Simulation summary

formula  space group  system  theory  result
NbSiSe  P4/nmm  -1.6% biaxial strain in the (001) plane  rSCAN  density of states within about 0.2 eV of the Fermi level 0.393 states/eV per atom
BeHgCuS3  Imm2  -  DFT-LDA  density of states within about 0.2 eV of the Fermi level 0.374 states/eV per atom
CoPt5 intermetallic  #123  -  DFT-LDA  density of states within about 0.2 eV of the Fermi level 1.487 states/eV per atom; spin polarisation near the Fermi level -6.27 %; largest spin moment on one atom 1.856 μB; orbital moment of the most magnetic element 0.059 μB
Ta4Nb3 intermetallic  #191  in the unit cell of Ta4V3  r2SCAN-L  density of states within about 0.2 eV of the Fermi level 0.818 states/eV per atom
Heusler GaIr2Mn  -  -  WC  density of states within about 0.2 eV of the Fermi level 0.647 states/eV per atom; mean Fermi velocity 2.599 10⁵ m/s; spin polarisation near the Fermi level 94.72 %; largest spin moment on one atom 3.321 μB
D022 Pd3Nb  #139  -  GGA-PBEsol  density of states within about 0.2 eV of the Fermi level 0.468 states/eV per atom; mean Fermi velocity 4.566 10⁵ m/s
WAs (tungsten arsenide)  #129  -  r2SCAN-L  density of states within about 0.2 eV of the Fermi level 0.502 states/eV per atom; mean Fermi velocity 6.018 10⁵ m/s
V3Mo3Si2 (vanadium molybdenum silicide)  #155  [1-100], [0001] shear strain component = +5.4%  r²SCAN  density of states within about 0.2 eV of the Fermi level 0.385 states/eV per atom; energy relative to the unstrained cell 17.97 meV/atom; shear stress 7.882 GPa
Sc4PtAu2Ga intermetallic  #166  in the unit cell of Sc4PtCu2Ga  r²SCAN  density of states within about 0.2 eV of the Fermi level 0.579 states/eV per atom; shear modulus (Hill average) 48.93 GPa; Young's modulus (Hill average) 132.7 GPa; elastic constant C11 231.3 GPa; elastic constant C12 126.8 GPa; elastic constant C13 101.4 GPa
B2 GaCo  #221  -  r2SCAN+rVV10  density of states within about 0.2 eV of the Fermi level 0.611 states/eV per atom; mean Fermi velocity 2.666 10⁵ m/s
Ti3SeTe5  #156  [1-100], [11-20] shear strain component = +3%  HSE06+D3(BJ)  density of states within about 0.2 eV of the Fermi level 0.242 states/eV per atom
Rh4Co5Ni  P-6m2  +1% uniaxial strain along [11-20]  GGA-PBEsol  density of states within about 0.2 eV of the Fermi level 1.288 states/eV per atom; spin polarisation near the Fermi level -11.26 %; largest spin moment on one atom 1.740 μB; energy relative to the unstrained cell 1.203 meV/atom; uniaxial stress, positive in tension 3.238 GPa
Cu7Cd  Fm-3m  at 20 GPa  r²SCAN  density of states within about 0.2 eV of the Fermi level 0.278 states/eV per atom
Ni3Cu5  P4mm  +1% uniaxial strain along [110]  vdW-DF-cx  density of states within about 0.2 eV of the Fermi level 0.937 states/eV per atom
Ti3GeO  #221  -  TM  density of states within about 0.2 eV of the Fermi level 1.100 states/eV per atom; spin polarisation near the Fermi level 3.10 %; largest spin moment on one atom 0.566 μB
Hf3Ta2N5 (hafnium tantalum nitride)  #12  biaxial ε_∥ = +3.6%, (001) plane  DFT-LDA  density of states within about 0.2 eV of the Fermi level 0.314 states/eV per atom
ZrHf4Co intermetallic  #123  under uniaxial strain of +2.4% in the [001] direction  SCAN+rVV10  density of states within about 0.2 eV of the Fermi level 1.091 states/eV per atom
MgFePd6 intermetallic  #123  biaxial ε_∥ = -2%, (001) plane  GGA-PBEsol  density of states within about 0.2 eV of the Fermi level 0.885 states/eV per atom; spin polarisation near the Fermi level -7.84 %; largest spin moment on one atom 3.159 μB; magnetocrystalline anisotropy (positive for an easy axis) 0.023 meV/atom; magnetocrystalline anisotropy per volume (positive for an easy axis) 0.260 MJ/m³; orbital moment of the most magnetic element 0.058 μB
Sc4AsSe4  #12  -  DFT-LDA  density of states within about 0.2 eV of the Fermi level 0.255 states/eV per atom
CoPtPdSi3  P4mm  at 20 GPa  r²SCAN  density of states within about 0.2 eV of the Fermi level 0.415 states/eV per atom
WMnFeGa intermetallic  #216  -  WC  density of states within about 0.2 eV of the Fermi level 0.165 states/eV per atom; mean Fermi velocity 3.018 10⁵ m/s
WPd4 intermetallic  #166  -  AM05  density of states within about 0.2 eV of the Fermi level 1.171 states/eV per atom
FeRhPtNi intermetallic  #47  -  WC  density of states within about 0.2 eV of the Fermi level 0.843 states/eV per atom; mean Fermi velocity 3.311 10⁵ m/s; spin polarisation near the Fermi level 9.87 %; largest spin moment on one atom 3.044 μB
Pd3Cu2  R-3m  on the lattice of Ni3Cu2  GGA-PBEsol  density of states within about 0.2 eV of the Fermi level 0.725 states/eV per atom